We ran HSE06 hybrid DFT on Cs4Hg2PbSn [Amm2] and found that its calculated least direct gap is 0.74 eV, its calculated band gap with spin-orbit coupling is 0.73 eV and its calculated least direct gap with spin-orbit coupling is 0.73 eV.

When cubic Ba$_2$CmIrO$_6$ [Fm$\bar{3}$m] is calculated with HSE06 hybrid DFT, the calculated least direct gap is 1.15 eV.

We ran r2SCAN+rVV10 on orthorhombic C$_5$H$_4$O$_3$ [P2$_1$2$_1$2$_1$] and found that its calculated least direct gap is 3.94 eV.

We ran HSE06 hybrid DFT on trigonal ZnRe$_2$O$_8$ (zinc perrhenate) [P$\bar{3}$m1] and found that its calculated least direct gap is 5.65 eV, its calculated band gap with spin-orbit coupling is 5.55 eV and its calculated least direct gap with spin-orbit coupling is 5.62 eV.

We ran HSE06 hybrid DFT on alunite (KAl$_3$S$_2$O$_{14}$H$_6$) and found that its calculated least direct gap is 8.26 eV and its calculated band gap with spin-orbit coupling is 7.77 eV.

We ran HSE06 hybrid DFT on tetragonal HgCuK$_2$F$_6$ [I4/m] and found that its calculated least direct gap is 3.70 eV and its calculated band gap with spin-orbit coupling is 3.65 eV.

We ran HSE06 hybrid DFT on SrTaO2N [Pc] and found that its calculated least direct gap is 2.66 eV, its calculated band gap with spin-orbit coupling is 2.61 eV and its calculated least direct gap with spin-orbit coupling is 2.61 eV. Experiment gives SrTaO2N (perovskite, I4/mcm) an optical gap of 2.1 eV (powder, from absorption onset wavelength, diffuse reflectance).

When SrLaMnWO6 [I-4] is calculated with HSE06 hybrid DFT, the calculated least direct gap is 1.40 eV.

When Ca2PdNbO6 [P21/m] is calculated with r2SCAN meta-GGA, the calculated least direct gap is 0.49 eV.

When CsMgPO4·6H2O [F-43m] is calculated with HSE06 hybrid DFT, the calculated least direct gap is 6.46 eV and the calculated band gap with spin-orbit coupling is 6.44 eV.

We ran HSE06 hybrid DFT on monoclinic BiPbS$_2$Br [P2$_1$/m] and found that its calculated least direct gap is 1.94 eV, its calculated band gap with spin-orbit coupling is 1.67 eV and its calculated least direct gap with spin-orbit coupling is 1.71 eV.

We ran HSE06 hybrid DFT on brianite (Na$_2$CaMgP$_2$O$_8$) and found that its calculated least direct gap is 7.18 eV and its calculated band gap with spin-orbit coupling is 7.18 eV.